With GGA-PBE, we obtain for a neutral Ru-on-Cu antisite in RuCuAl4 in P4/mmm (24-atom cell) a mean outward relaxation of the nearest neighbours around the defect of -0.003 Å and a max. displacement of host atoms of 0.115 Å.
Calculations on the neutral point defect V_{Mn} in rhombohedral MnNiTi2O6 in R3 (vs. pure elements, 40 atoms/cell) with GGA-PBE yield an energy of formation of 2.2 eV.
With HSE06@PBE, we obtain for the neutral point defect V_{O} (site 3 of 9) in trigonal LaYO3 in P3m1 (periodic cell with 45 atoms) a theoretical largest gap near E_F of 3.789 eV and a theoretical HOMO-LUMO energy gap ΔE_HL of 1.404 eV.
With PBE+D3(BJ), we obtain for triclinic Sn3Se4S2 in P-1 a direction-averaged hole mass m_h (harmonic mean) of 0.596 m₀.
Calculations on a (001) slab of monoclinic ordered Ge0.8Si0.2 in C2/m (16.5-Å-thick slab passivated with hydrogen) with PET-OMAD-S (machine-learned potential) yield a surface energy referenced to the bulk and molecular H2 of 0.464 J/m^2.
With LDA, we obtain for the neutral point defect F_{i} in hexagonal La2O3 in P-3m1 (periodic cell with 30 atoms) (remark: doubtful: the moment doesn't fit the electron count, so bands are partly filled on this k-mesh) a net spin magnetization integrated over the cell of 0.831 μB and a largest atomic spin magnetic moment of 0.087 μB.
With GGA-PBEsol, we obtain for a (11-20) slab of ilmenite-type MgSnO3 in R-3 (10.6 Å thick film) an electron affinity χ of 5.4 eV.
Calculations on monoclinic ordered In0.6Ga0.4N in Cm with GFN1-xTB (tight binding) yield a mean atomic volume of 15 Å^3/atom.
With PET-MAD-S 1.6 (machine-learned potential), we obtain for a (11-20) slab of trigonal Ga2AlP3 in P3m1 (7.7 Å thick film) a γ_surf of 0.9 J/m^2.
Calculations on CeRuPO in P4/nmm with MACE-MPA-0 (machine-learned potential) yield a mean atomic volume of 16 Å^3/atom.
Calculations on the (010) surface of InAl3N4 in Cm (6.4 Å film) with GGA-PBEsol yield an ionisation energy of 5.6 eV.
With GGA-PBE, we obtain for the point defect Cu_{Li} (next to 2 Fe, 4 Li and 4 N) in monoclinic Li3FeN2 in C2/c (1 out of 12) a DOS within ~0.4 eV of E_F of 0.378 states/eV per atom, an electron spin polarization in an energy window around E_F of -34.39 %, a net spin magnetization integrated over the cell of 3.807 μB and a largest atomic spin magnetic moment of 1.012 μB.
With LDA, we obtain for a neutral F interstitial in Hg2Sb2Te5 in P-3m1 (36-atom cell, from the pure elements) (remark: doubtful: it includes the strain energy of another functional's geometry) an energy of formation of -1.7 eV.
With r²SCAN, we obtain for a (10-10) slab of rhombohedral WTeO6 in R-3 (7.3 Å thick film) an electron affinity χ of 6.8 eV.
Calculations on monoclinic ordered Ge0.5Si0.5O2 in P2_1/c with GGA-PBE yield a shortest interatomic contact of 1.767 Å.
With GGA-PBE, we obtain for monoclinic TaSnSe4 in P2/m (remark: doubtful: it includes the strain energy of another functional's geometry) a heat of formation of -0.5 eV per atom.